Simulation summary

fcc aluminum; PBEsol, Reuss's bound at 300 K; PBEsol Reuss bulk modulus K_R at 300 K 75 GPa; vs observed: bulk modulus 70 GPa
CeCoSi2 in Cmcm, #63; PBEsol, Reuss's bound at 300 K; PBEsol Reuss bulk modulus K_R at 300 K 129 GPa